With DFT-LDA, we obtain for antifluorite dipotassium monoxide in Fm3̄m, No. 225 a bulk modulus of 38 GPa.
With PET-MAD-S 1.6 (machine-learned potential), we obtain for Ruddlesden–Popper K₃Cd₂F₇ a bulk modulus of 52 GPa.